Crystal & Symmetry & Case & Method & Remark & Si-29 contact hyperfine constant [MHz] & Axial component b of the ²⁹Si hyperfine tensor (A∥ = a + 2b) [MHz] \\
\hline
diamond cubic Si & Fd-3m & Al on Si's site next to a vacancy of Si, charge -2, spin 1/2, about C2h symmetry, nucleus: Si with 4 Si at 2.35 to 2.36 Å, 3.97 Å from the atom with the most spin, mean of 4 alike & DD-PBE0 on HSE06 geometries & the isotropic part lacks core polarization & -6.90 & -2.10 \\